DFT results

| compound | symmetry | method | result |
|---|---|---|---|
| Sr2CaP4 | Fdd2 | r2SCAN+rVV10 | B/G ratio 1.66; longitudinal speed of sound 5.22 km/s; shear wave velocity 3.01 km/s; average elastic wave velocity vm 3.35 km/s; θ_Debye 342 K; minimum lattice contribution to the thermal conductivity 0.74 W/m-K |
| Sc2Mg2Ag | I4/mmm | r2SCAN | ħω_p 3.88 eV; rms electron group velocity at EF 4.36 ×10⁵ m/s; figure of merit ρ0λ 15.4 ×10⁻¹⁶ Ω m²; lowest plasma frequency ωp 2.85 eV; maximum Drude plasma frequency 4.30 eV; ρ0λ along the best axis 13.1 ×10⁻¹⁶ Ω m² |
| FeRh5Pt4 | P4/mmm | r2SCAN | DOS at the Fermi level (SOC included) 1.36 per eV per atom; atomization energy per atom with SOC 5.21 eV/atom |
| KGa3I8 | C2/m, No. 12 | r2SCAN+rVV10 | formation energy from the elements -0.68 eV/atom |